rock salt CrN, point defect Al_{Cr}, 12.5% Al doping | HLE17 (remark: not the ground state) | electronic DOS in a window of about ±0.4 eV centered on the Fermi energy: 0.180 states/eV per atom | DOS spin polarization near EF: 88.17 % | total spin magnetic moment of the cell: 20.99 μ_B | max. atomic spin moment ms: 3.064 μ_B
Ti3WZn2 in P4/mmm, point defect Ga_{Zn}, site fraction 1/8 | DFT (LDA) | electronic DOS in a window of about ±0.4 eV centered on the Fermi energy: 0.871 states/eV per atom
Pd3In7 in Im-3m | BEEF-vdW | electronic DOS in a window of about ±0.4 eV centered on the Fermi energy: 0.234 states/eV per atom
TaIr4Al5 in P4/mmm, point defect In_{Al} (site 2 of 3), site fraction 1/20 | r2SCAN+SOC | electronic DOS in a window of about ±0.4 eV centered on the Fermi energy: 0.246 states/eV per atom
AgCu2 in I4/mmm, point defect V_{Ag} (q = 0), 27-atom supercell | DFT-r2SCAN | electronic DOS in a window of about ±0.4 eV centered on the Fermi energy: 0.262 states/eV per atom
Ca4MgAg in P4/mmm, point defect In_{Mg}, 11.1% In doping | GAM | electronic DOS in a window of about ±0.4 eV centered on the Fermi energy: 0.884 states/eV per atom
ordered Hf0.5Ti2.5CN2 in Pmm2, point defect Zr_{Ti} (site 5 of 5), site fraction 1/20 | DFT-r2SCAN | electronic DOS in a window of about ±0.4 eV centered on the Fermi energy: 0.339 states/eV per atom
Mg6InAl in P4/mmm | r2SCAN+rVV10 | electronic DOS in a window of about ±0.4 eV centered on the Fermi energy: 0.395 states/eV per atom
Al3B4N6As in R3m | DFT-r2SCAN | electronic DOS in a window of about ±0.4 eV centered on the Fermi energy: 0.052 states/eV per atom
ZrPd2Si2 in Cmc21, neutral Si vacancy (5-fold site), 30-atom cell | DFT-PBEsol | electronic DOS in a window of about ±0.4 eV centered on the Fermi energy: 0.467 states/eV per atom
ZnNiGaO4 in Imma | DFT-PBEsol | electronic DOS in a window of about ±0.4 eV centered on the Fermi energy: 0.276 states/eV per atom | DOS spin polarization near EF: 76.43 % | max. atomic spin moment ms: 0.749 μ_B
MgCu2O4 in Imma, point defect Mg_{Cu} (q = 0) (6-fold site), 28-atom supercell | DFT-PBEsol | electronic DOS in a window of about ±0.4 eV centered on the Fermi energy: 0.718 states/eV per atom | DOS spin polarization near EF: -21.51 % | total spin magnetic moment of the cell: 3.648 μ_B | max. atomic spin moment ms: 0.513 μ_B
B2 PdCu in Pm-3m, Re substituting for Pd, 1 in 16 | AM05 (remark: doubtful) | electronic DOS in a window of about ±0.4 eV centered on the Fermi energy: 0.741 states/eV per atom
YHfGe in P4/nmm, point defect Ti_{Hf}, site fraction 1/8 | mBEEF | electronic DOS in a window of about ±0.4 eV centered on the Fermi energy: 0.740 states/eV per atom
HfRhPtAl in I-4m2, point defect Si_{Al}, site fraction 1/8 | AM05 | electronic DOS in a window of about ±0.4 eV centered on the Fermi energy: 0.494 states/eV per atom
Sc3C in R-3m | DFT-PBEsol | electronic DOS in a window of about ±0.4 eV centered on the Fermi energy: 1.161 states/eV per atom
Tb2Co2I in P63/mmc, neutral I vacancy, 30-atom cell | MGGAC | electronic DOS in a window of about ±0.4 eV centered on the Fermi energy: 1.251 states/eV per atom | DOS spin polarization near EF: -56.12 % | total spin magnetic moment of the cell: 90.25 μ_B | max. atomic spin moment ms: 5.836 μ_B
L10 NiFe in P4/mmm | DFT-HSE06 (remark: doubtful: it relaxed to a cell whose proportions differ from the given one's by over 8%) | electronic DOS in a window of about ±0.4 eV centered on the Fermi energy: 0.296 states/eV per atom | DOS spin polarization near EF: -29.56 % | max. atomic spin moment ms: 3.427 μ_B; vs experimental value: Fe0.5Ni0.5 (alloy, Fm-3m): ordered moment 2.54 μB (single crystal, for Fe, 300 K, disordered, neutron scattering)
Ta3W2Ru in P4/mmm, point defect Fe_{W}, site fraction 1/8 | optB88-vdW | electronic DOS in a window of about ±0.4 eV centered on the Fermi energy: 0.589 states/eV per atom | DOS spin polarization near EF: 4.81 % | total spin magnetic moment of the cell: 0.382 μ_B | max. atomic spin moment ms: 0.616 μ_B
Sr6RhPt in P-31c, Ag substituting for Pt, 1 in 4 | DFT-HSE06 | electronic DOS in a window of about ±0.4 eV centered on the Fermi energy: 0.542 states/eV per atom
Mg2Rh2Zn in P4/mbm, point defect V_{Zn} (q = 0), 40-atom supercell | DFT-HSE06 | electronic DOS in a window of about ±0.4 eV centered on the Fermi energy: 0.392 states/eV per atom
Sr2CaPt7Si2 in C2/m, point defect K_{Sr}, site fraction 1/6 | r2SCAN+SOC | electronic DOS in a window of about ±0.4 eV centered on the Fermi energy: 0.331 states/eV per atom
SrNbIr in P4/nmm, W substituting for Nb, 1 in 8 | rev-vdW-DF2 | electronic DOS in a window of about ±0.4 eV centered on the Fermi energy: 0.778 states/eV per atom
Ni5Al3 in Cmmm, point defect Pt_{Ni} (next to 6 Al and 7 Ni), site fraction 1/20 | DFT-HSE06 | electronic DOS in a window of about ±0.4 eV centered on the Fermi energy: 0.293 states/eV per atom
Sc2HfRu3 in P-3m1, neutral Ru vacancy (next to 4 Hf and 4 Sc), 36-atom cell | DFT-HSE06 | electronic DOS in a window of about ±0.4 eV centered on the Fermi energy: 0.443 states/eV per atom
LaCu4Al8 in Immm, neutral Cu vacancy, 26-atom cell | DFT (LDA) | electronic DOS in a window of about ±0.4 eV centered on the Fermi energy: 0.287 states/eV per atom
Nb11W5 in Pm-3m | DFT-r2SCAN | electronic DOS in a window of about ±0.4 eV centered on the Fermi energy: 0.975 states/eV per atom
ordered Ta0.5Nb0.5Mo2P3 in P-6m2, point defect Sb_{P} (next to 3 Mo and 3 Ta), site fraction 1/18 | DFT-PBEsol | electronic DOS in a window of about ±0.4 eV centered on the Fermi energy: 0.443 states/eV per atom
AuCuNi3Sn2 in P1, neutral Cu vacancy, 35-atom cell | r2SCAN+SOC | electronic DOS in a window of about ±0.4 eV centered on the Fermi energy: 0.654 states/eV per atom
Y2IrPt3Al4 in P-4m2, point defect Ga_{Al} (site 1 of 3), site fraction 1/16 | DFT-HSE06 | electronic DOS in a window of about ±0.4 eV centered on the Fermi energy: 0.445 states/eV per atom
TaSn4S6Se4 in P3m1, point defect Bi_{Sn} (site 2 of 4), site fraction 1/12 | r2SCAN-L | electronic DOS in a window of about ±0.4 eV centered on the Fermi energy: 0.227 states/eV per atom
A15 Mo3Sn in Pm-3n, point defect As_{Sn}, 25% As doping | WC | electronic DOS in a window of about ±0.4 eV centered on the Fermi energy: 0.562 states/eV per atom